Simulation summary

crystal  space group  case  functional  remark  result
H–Si(μ-S)Si–Br surface dimer (strain ε = −2%)  -  -  r2SCAN ΔSCF with a full core hole  -  Si 2p chemical shift for the right-hand atom 1.24 eV
Pd3YS4  Pm-3n, no. 223  (111) facet  r2SCAN+rVV10  -  surface energy γ 1.1 J/m²
10^20.62 cm⁻³ Ta-doped WS2 from growth at 1100 °C and anion share 0.65  -  -  VASP (PBEsol)  -  log₁₀ of the hole density in cm⁻³ 20.62; dopant supersaturation -0.289 eV
UBeO4  Cmcm, no. 63  compare: mixture  PBEsol against the same mixture  -  ΔE vs. competing-phase mixture (PBEsol) 63 meV atom⁻¹
NaHSeO4 (sodium biselenate)  P21/c, no. 14  -  r2SCAN meta-GGA  -  net spin moment 0.0 μB per atom
BeTbCl5  C2/c, no. 15  -  r2SCAN+rVV10  4f moments left out  net spin moment 0.0 μB per atom
Hf3Al  Pm-3m  -  DFT (PBE)  -  net spin moment 0.0 μB per atom
GaSb with 40% AlSb, doped with 10^20.05 cm⁻³ Ge, grown at 700 °C with anion share 0 and 10^−3 bar of hydrogen, annealed at 350 °C  -  -  HSE (33% exact exchange) with Kumagai-Oba correction  -  acceptor level above the valence band maximum 0.0193 eV
NV⁻ in 3C-SiC at (+1, +1, 0)% strain, 1% ¹³C and 3.5% ²⁹Si  -  -  VASP (PBE) and PyCCE  -  ¹³C Fermi contact term at C1 38.2 MHz; number of nuclear memories per center 0.432; T_2* 2.78 µs
AFI-SiO2 (355 K, 1 bar)  -  10% SF6, balance N2  VASP (PBE-D3)  -  separation selectivity 251
RhGaCl6  P4332, no. 212  -  HSE06 hybrid DFT  -  calculated electronic band gap 3.8 eV
Rh deposited on Rh(100) at 500 K at a rate of 0.02 ML/s  -  -  VASP (PBE)  -  terrace diffusion barrier 0.800 eV; activation barrier for downward interlayer transport 1.03 eV; log₁₀(N_isl/cm⁻²) 12.42; relative exposed seed area (1 ML deposited) 31.4 %; fraction of atoms exchanged into the seed layer 0.0 %
Au3Ni/Re(0001) (ε = +0.5%, T = 400 °C)  -  -  RPBE  -  d-band center -3.81 eV; lowest exchange energy E_ex with the second layer 0.35 eV; adsorption energy per adsorbed CO -1.06 eV
InAsO4  P21/c  -  HSE06 hybrid DFT  -  calculated electronic band gap 2.6 eV
beryllium-doped GaAs with a dopant concentration of 10^19.2 cm⁻³, annealed at 400 °C after growth at 900 °C, an anion share of 0.7 and a hydrogen partial pressure of 10^−1 bar  -  -  VASP (PBEsol)  -  log₁₀ of the hole density in cm⁻³ 19.20; acceptor level above the valence band maximum 0.0202 eV; dopant supersaturation -0.935 eV
NiBaTeO6  P312, no. 149  -  HSE06 hybrid DFT  -  calculated direct band gap 3.19 eV
silicon (111) surface strained by +1% with hydrogen on two thirds of its sites and SH on the rest  -  -  VASP (HSE06)  -  electron affinity energy 4.09 eV
Y2O2(SO4) (yttrium oxysulphate)  C2/c, no. 15  -  DD-r2SCANH with spin-orbit coupling  -  DD-r2SCANH minimum direct gap minus fundamental gap 0.06 eV
Cu Σ5(310) with Ta  -  -  DFT (PBE)  -  segregation energy E_seg -1.28 eV per solute; solute embrittlement potency (EP) -0.813 eV per solute; E_seg of the least bound solute -1.28 eV; grain boundary expansion 0.966 Å
BeLi2SiTe4  I-4, no. 82  -  r2SCAN meta-GGA  -  D_calc 4.23 g/cc; decomposition energy (negative if stable) -1 meV atom⁻¹; cohesive energy per atom 3.20 eV/atom
YbNiGe  Pnma  (210) surface  RPBE  -  RPBE energy barrier for NH3 dissociation from the molecularly adsorbed state 1.18 eV; activation barrier E_a for dissociating gaseous NH3 on the surface, calculated with the RPBE functional 0.49 eV; DFT-RPBE energy of side-by-side NH3 dissociation products -0.51 eV; NH3 dissociation TS energy (RPBE) 0.49 eV; adsorption energy of intact NH3 (RPBE) -0.69 eV
SmPdSb2  P4/nmm  (001) surface  RPBE  -  CH3 adsorption energy (RPBE) 0.91 eV; energy of carbon adsorption with the revised Perdew–Burke–Ernzerhof (RPBE) functional 3.82 eV; RPBE adsorption energy difference ΔE_C − ΔE_CH3 2.90 eV
ordered BaNiGa1.5Al0.5  Cm, no. 8  -  r2SCAN meta-GGA  -  D_calc 5.90 g/cc; decomposition energy (negative if stable) 76 meV atom⁻¹; cohesive energy per atom 3.64 eV/atom; density of states at the Fermi level 0.57 per eV per atom
S in Al41Ga2In5N48  -  -  HSE (32% exact exchange) with Kumagai-Oba charge correction  -  depth of the transition level between the +1 and −1 charge states 0.260 eV; E_opt 1.33 eV